Simulation summary

Within rVV10, C4H12CuN2O6 (C2/c, no. 15) is found to have a ΔEf of -0.68 eV/atom.

Within MACE-MPA-0 (machine-learned potential), Mn4WIn3 (P4/mmm, no. 123) is found to have a second-order elastic constant C44 of 61.10 GPa, a Poisson's ratio (Voigt–Reuss–Hill average) of 0.296, a longitudinal acoustic velocity (polycrystalline average) of 3.912 km/s, a shear sound speed (polycrystalline) of 2.105 km/s and a Debye temperature from elastic wave velocities of 274.3 K.

Within BEEF-vdW, Zr3Rh2PdAlIn2 (Amm2, no. 38) (+1% biaxial strain parallel to (001)) is found to have a theoretical band-gap energy of 0.00 eV.

Within LDA, La4SnAsTe2 (P2/m, no. 10) (lattice parameters set to La4GeAsTe2 values) is found to have a DOS within ~0.2 eV of EF of 0.340 states/eV per atom.

Within PET-OMat-S (machine-learned potential), ZrCuGe2 (P4/nmm, no. 129) is found to have a ΔEf of -0.49 eV/atom.

LaGa2 (P6/mmm, no. 191) was studied in MGGAC, where its DOS within ~0.2 eV of EF equals 0.448 states/eV per atom and its mean Fermi velocity ⟨vF⟩ equals 5.237 10⁵ m/s.

Within r2SCAN-L, Mg2RuH6 (Fm-3m, no. 225) (at 12 GPa) (remark: doubtful) is found to have a hole effective mass (harmonic mean over directions) of 8.343 m₀.

Within PBEsol, MnCoC2 (Amm2) (at 6 GPa) is found to have a cell volume per atom of 8.7 Å^3/atom.

W2AuSe4 (Fd-3m, no. 227) was studied in LDA, where its DOS within ~0.4 eV of EF equals 1.004 states/eV per atom.

Ni7LiCu4 (Pmm2, no. 25) was studied in HSE06, where its theoretical band-gap energy equals 0.00 eV.

Sc4NbP5 (Immm, no. 71) was studied in r2SCAN, where its ΔEf equals -1.51 eV/atom.

Sc3Cu4 (I4/mmm, no. 139) (+0.8% biaxial strain parallel to (001)) was studied in HISS, where its theoretical band-gap energy equals 0.00 eV.

Yb2AgAuIn4 (Amm2, no. 38) (-3% uniaxial deformation along [010]) was studied in MACE-MPA-0 (machine-learned potential), where its cell volume per atom equals 24.2 Å^3/atom.

MgCdZn4Se6 (P3m1, no. 156) (-1.5% uniaxial deformation along [1-100]) was studied in PBEsol, where its CBM effective mass equals 0.10 m₀.

AgZnAlSe3 (Cc, no. 9) was studied in PET-OMAD-S (machine-learned potential), where its ΔEf equals -0.59 eV/atom.

FrRbK2Cl4 (P2/m, no. 10) was studied in PBEsol, where its CBM effective mass equals 0.41 m₀.